r²SCAN gives Y4ScAl2 (R-3m) a site moments (Sc) of 0.47 μB and a site moments (Al) of -0.05 μB. r²SCAN+U predicts that Ac3Zn2CoO9 (P-3m1) has a site moments (Zn) of -0.11 μB and a site moments (Co) of 1.14 μB. r²SCAN predicts that Ba4Sr3Mg (P4/mmm) has a site moments (Mg) of 0.12 μB. r²SCAN predicts that FeCo8 (I4/mmm) has a site moments (Fe) of 2.95 μB. r²SCAN gives Ni2CoGa (I4/mmm) a site moments (Ni) of 0.37 μB, a site moments (Co) of 1.70 μB and a site moments (Ga) of -0.04 μB. r²SCAN+U gives RbPb2PuBr8 (P2/m) a site moments (Pu) of 4.81 μB. r²SCAN+U predicts that Fr2NaCeF6 (Fm-3m) has a site moments (Ce) of 0.93 μB. r²SCAN predicts that Ir2NiGa (Fm-3m) has a site moments (Ir) of 0.45 μB and a site moments (Ni) of 1.11 μB. r²SCAN gives AuSc3N2 (P63/mmc) a site moments (Au) of 0.04 μB. r²SCAN gives LaCoGe3 (Cmmm) a site moments (Co) of 0.61 μB. r²SCAN+U gives KCeCdCl6 (P-31c) a site moments (Ce) of 0.99 μB. r²SCAN gives CePuAl4 (F-43m) a site moments (Ce) of 0.87 μB and a site moments (Pu) of 5.25 μB. r²SCAN+rVV10 gives RbCrSe2 (R-3m) a site moments (Cr) of 3.00 μB and a site moments (Se) of -0.11 μB. r²SCAN gives Cr2AsSe (P-6m2) a site moments (Cr) of 3.37 μB, a site moments (As) of -0.25 μB and a site moments (Se) of -0.09 μB. r²SCAN predicts that U6Co (I4/mcm) has a site moments (Co) of -0.11 μB. r²SCAN predicts that Co3RuIr4 (P4/mmm) has a site moments (Ru) of -0.21 μB.